Computed values

compound, symmetry, case, theory, remark, result, lab value
NiTi2O5, #63, "(001) facet, 4.9 Å thick layer", HISS, -, magnetic moment per atom 0.25 μ_B/atom, -
orthorhombic CuGeO3, Pmma, "Na substituting for Ge, 1 in 6", r2SCAN+D3(BJ), not the ground state, cell parameter a 8.042 Å; b 2.953 Å; unit-cell edge length c 4.765 Å; average distance from the dopant site to its 4 nearest neighbors 2.122 Å; atomic volume change ΔΩ/Ω0 -3.611 %, -
Mo6PtGa, #200, -, r²SCAN, -, cell parameter a 4.968 Å; ρ_calc 11.38 g/cm3; average distance from each atom to its closest neighbor 2.520 Å; avg. distance from Pt to its 12 NNs 2.789 Å, -
Nb3SBr7, #156, "atomically thin sheet, 1-layer", rVV10, doubtful, ionisation energy 6.01 eV, -
Ga2AsSb, Pmn21, "(100) surface, 8.3 Å film", HSE06, -, calculated band gap 1.40 eV, "bulk GaAs0.5Sb0.5 (alloy, F-43m): band gap = 0.81 eV"
MgLa2Pt2Al3, #8, -, PBEsol, without LO-TO splitting, highest Γ-point phonon frequency 317 cm⁻¹, -
Ta2WMo2S10, -, "neutral S vacancy (next to 3 Mo) in a sheet, 30-atom host supercell, chemical potentials taken from the elemental phases", r2SCAN+D3(BJ), -, E_form 3.13 eV, -
Sr3PbCu2O4F4, Amm2, -, SevenNet-l3i5 (machine-learned potential), -, formation energy per atom -2.37 eV/atom, -
Ti3WRu4, R-3m, "(11-20) surface, 8.6 Å film", PBEsol, -, calculated band gap 0.00 eV, -
SrCo2GeN, #63, "neutral Co on the Ge site, 30-atom host supercell, chemical potentials taken from the elemental phases", PET-OMat-S (machine-learned potential), -, E_form 2.25 eV, -
MgYNiCu, F-43m, "(110) surface, 9.2 Å film", SevenNet-l3i5 (machine-learned potential), -, surface energy γ 0.70 J/m^2, -
La2Si2O7, P1, "P substituting for O (site 1 of 14), 1 in 28", DD-r2SCANH, doubtful, calculated largest Eg near the Fermi energy 3.377 eV, -